First-principles data

[r2SCAN+rVV10] bare Ru(0001), reaction BuSH → C4H9S* + H* (by C-H scission; BuSH = butanethiol), 1.01 nm² cell: Bader charge of the reacting Ru atom at the transition state = 0.07 e, Bader charge of the reacting C atom at the transition state = -0.22 e, Bader charge of the reacting H atom at the transition state = -0.01 e